Computed values

Pd21Ge8(101) slab (space group No. 88), top layer Pd, then Pd2Ge
functional: r2SCAN
outward displacement of the outermost Pd atoms relative to the slab centre: -0.25 angstrom

Na2SO4-V(010) slab, top layer 2 O, then Na
functional: r2SCAN
outward displacement of the outermost O atoms relative to the slab centre: 0.01 angstrom

PaP2(101) slab (space group No. 129), top layer P, then P and Pa
functional: r2SCAN
outward displacement of the outermost P atoms relative to the slab centre: -0.10 angstrom

CuBSeS(010) slab (space group No. 9), top layer S, then B
functional: r2SCAN
outward displacement of the outermost S atoms relative to the slab centre: 0.29 angstrom